Calculated properties

compound  space group  case  functional  remark  theoretical energy band gap [eV]  observed
CaRuIrSi2  I-4m2  -  HSE06  -  0.0  -
Ca2Si3  Immm  -  HISS  -  0.0  -
MnNiF6  R-3  -  revPBE0  -  4.6  -
vulcanite CuTe  Pmmn  +3% biaxial strain in the (001) plane  HSE06+D3(BJ)  -  0.0  -
ScAsO3  R3m  -  RS-DDH  -  6.5  -
perovskite lanthanum yttriate  -  +1.2% isotropic strain within the (001) plane  mBEEF  -  4.8  -
In2Al2As3Sb  R3m  -  HISS  -  0.7  -
Mg5SSeTe3  R3m  under uniaxial strain of +1.6% in the [0001] direction, other dimensions fixed  RS-DDH+SOC  -  2.6  -
BeZn2CdSeTe3  Pm  -  r2SCAN+D3(BJ)  -  1.4  -
CdI2-type hafnium(IV) sulfide  -  +3.6% uniaxial strain parallel to [1-100]  M05  -  2.8  unstrained HfS2 (P-3m1): band gap = 1.9 eV
InGaTe2  R-3m  -  HSE06  -  0.0  -
In5AlAs2Sb4  P3m1  +1% biaxial strain in the (0001) plane  SCAN+rVV10  -  0.0  -
K4IClBr2  I-4  -  HSE06  -  5.0  -
Zr2TiNi  P4/mmm  -  HSE06  -  0.0  -
Cs3RbTe2  P-4m2  (001) in-plane biaxial strain of +1.5%, no out-of-plane cell relaxation  HSE06  -  2.5  -
Hf2VSi2Ge  Cmmm  lattice fixed to that of Ti2VSi2Ge  r2SCAN+rVV10  -  0.0  -
InAl3  C2/m  -  HSE12s+SOC  -  0.0  -
InZn2  I4/mmm  -  HSEsol  -  0.0  -
Sc2InAlN4  P4mm  +0.75% biaxial strain in the (001) plane  PBEsol  doubtful: the gap is so narrow that the bands may be crossed or inverted  0.1  -
GaAlAsSb  Pmm2  under 4.5 GPa  PBEsol+D3  -  0.3  -
Al6Si5  R-3c  -  HSE06  -  1.0  -
CaZnC2N4  R-3m  2 + 2 superlattice  r2SCAN  -  3.1  -
aluminium monoxycarbide  P-4m2  +1% isotropic strain within the (001) plane  TM  -  1.2  -
KRhSe2  R3m  -  GW (G₀W₀@r2SCAN)  -  1.5  -